First-principles data

Formula, Space group, System, Functional, Remark, Result
WMo3Se3Te5, Pm, "neutral vacancy on the selenium sublattice (next to 2 Mo and 1 W), 24-site supercell", PBE+D3(BJ), -, "near-Fermi-level density of states (DOS, window half-width ≈ 0.4 eV) 0.373 states/eV per atom"
MnFe2NiB2, Fmm2, "copper atom occupying a nickel lattice site, site fraction 1/6", DFT (PBEsol), -, "near-Fermi-level density of states (DOS, window half-width ≈ 0.4 eV) 0.720 states/eV per atom; electron spin polarization in an energy window around EF 3.65 %; cell spin magnetic moment 33.01 Bohr magnetons; largest single-site spin moment (m_max) 1.972 Bohr magnetons"
CoNi3Si8, Fmmm, "neutral Si vacancy, 24-atom cell", DFT (PBE), -, "near-Fermi-level density of states (DOS, window half-width ≈ 0.4 eV) 0.266 states/eV per atom"
TiMoSe4, P-6m2, -, LDA+SOC, "doubtful: the average over energy may be far from the value at the Fermi level itself, and can even change the other way", "near-Fermi-level density of states (DOS, window half-width ≈ 0.4 eV) 0.327 states/eV per atom"
SrGaGe, P-6m2, -, r2SCAN meta-GGA, -, "near-Fermi-level density of states (DOS, window half-width ≈ 0.4 eV) 0.363 states/eV per atom"
Na2Li, Cmcm, -, DFT-LDA, -, "near-Fermi-level density of states (DOS, window half-width ≈ 0.4 eV) 0.460 states/eV per atom; intraband plasma frequency ωp (isotropic average) 5.827 eV; ρ × λ (directional average) 13.51 10⁻¹⁶ Ω m²"
PdCoO2 delafossite, -, "neutral native oxygen interstitial, 28-site supercell", DFT (PBE), "doubtful: the average over energy may be far from the value at the Fermi level itself, and can even change the other way", "near-Fermi-level density of states (DOS, window half-width ≈ 0.4 eV) 0.360 states/eV per atom"
Hf3Zr2N5, C2/m, "neutral Zr vacancy, 30-atom cell", rev-vdW-DF2, -, "near-Fermi-level density of states (DOS, window half-width ≈ 0.4 eV) 0.260 states/eV per atom"
Zr3CN2, P-3m1, "neutral vacancy on the nitrogen sublattice, 24-site supercell", AM05, -, "near-Fermi-level density of states (DOS, window half-width ≈ 0.4 eV) 0.309 states/eV per atom"
Re3MoO12, P4/mmm, "nitrogen atom occupying an oxygen lattice site (site 4 of 4), site fraction 1/24", DFT (PBEsol), doubtful, "near-Fermi-level density of states (DOS, window half-width ≈ 0.4 eV) 0.196 states/eV per atom"
GeCSi6, R3, -, DFT-LDA, -, "near-Fermi-level density of states (DOS, window half-width ≈ 0.4 eV) 0.151 states/eV per atom"
TiIrSi2, Pmc21, "neutral vacancy on the iridium sublattice, 32-site supercell", DFT (PBEsol), -, "near-Fermi-level density of states (DOS, window half-width ≈ 0.4 eV) 0.560 states/eV per atom"
Pd, -, "copper substitutional, site fraction 1/27", DFT (PBEsol), doubtful, "near-Fermi-level density of states (DOS, window half-width ≈ 0.4 eV) 1.495 states/eV per atom"
CoPtNi2Si4, P21/m, "zinc atom occupying a silicon lattice site (next to 2 Co, 3 Ni, 1 Pt and 2 Si), x_Zn = 12.5%", DFT (PBEsol), -, "near-Fermi-level density of states (DOS, window half-width ≈ 0.4 eV) 0.325 states/eV per atom"
TiCoSi, P31m, "neutral cobalt-on-titanium antisite, 27-site supercell", vdW-DF-C09, -, "near-Fermi-level density of states (DOS, window half-width ≈ 0.4 eV) 0.744 states/eV per atom"
Ru3Rh, P-6m2, "neutral rhodium-on-ruthenium antisite (next to 12 Ru), 36-site supercell", DFT (PBE), -, "near-Fermi-level density of states (DOS, window half-width ≈ 0.4 eV) 0.961 states/eV per atom"
HfZrSe3Te, P3m1, "arsenic atom occupying a tellurium lattice site, site fraction 1/4", rev-vdW-DF2, -, "near-Fermi-level density of states (DOS, window half-width ≈ 0.4 eV) 0.247 states/eV per atom"
WMoGeSi3, P4mm, "neutral germanium-on-molybdenum antisite, 24-site supercell", DFT (PBEsol), -, "near-Fermi-level density of states (DOS, window half-width ≈ 0.4 eV) 0.302 states/eV per atom"
Th2AlH4, I4/mcm, -, optB88-vdW, -, "near-Fermi-level density of states (DOS, window half-width ≈ 0.4 eV) 0.294 states/eV per atom"
PbSi3, R3m, "As substituting for Si (next to 3 Pb and 1 Si), 16.7% As", DFT (PBEsol), -, "near-Fermi-level density of states (DOS, window half-width ≈ 0.4 eV) 0.387 states/eV per atom"
Ti2TaCo3, Cm, -, r²SCAN+rVV10, -, "near-Fermi-level density of states (DOS, window half-width ≈ 0.4 eV) 0.875 states/eV per atom"
LuPdIn, P31m, -, r²SCAN+SOC, -, "near-Fermi-level density of states (DOS, window half-width ≈ 0.4 eV) 0.542 states/eV per atom"
La6In8GaGe, I4/m, -, optB88-vdW, -, "near-Fermi-level density of states (DOS, window half-width ≈ 0.4 eV) 0.664 states/eV per atom; ΔE_mix vs. I4/mcm La3In4Ge and I4/mcm La3In4Ga -8.520 meV atom⁻¹"
TiSSe, -, "As substituting for S in a sheet, 25% As", DFT (PBEsol), "doubtful: the average over energy may be far from the value at the Fermi level itself, and can even change the other way", "near-Fermi-level density of states (DOS, window half-width ≈ 0.4 eV) 0.318 states/eV per atom"